DFT results

When BeAl2O4 (chrysoberyl) is measured, the shear modulus is 160 GPa (single crystal, 298 K, isotropic aggregate value). When BeAl2O4 (Pnma) is measured, the Young's modulus is 446 GPa. Within r²SCAN, beryllium aluminate in No. 148 is found to have a shear elastic modulus of 74 GPa and a Young's modulus E of 193 GPa.
Li2RhAs in F-43m was studied in r2SCAN+rVV10, where its total magnetic moment per atom equals 0.00 μ_B/atom.
PrNiB in P4/nmm was studied in MS2, where its mass per unit volume equals 6.72 g/cc and its D(EF) equals 0.54 per eV per atom.
Within HSE06 with spin-orbit coupling, BiPdO2 in No. 11 is found to have a HSE06 band gap reduction due to spin-orbit coupling of 0.00 eV.